| compound | space group | case | functional | surface formation energy [J/m^2] |
|---|---|---|---|---|
| Rh2SiGe(0 1 0) surface | Pmc21 | 6.4 Å slab | GGA-PBEsol | 2.4 |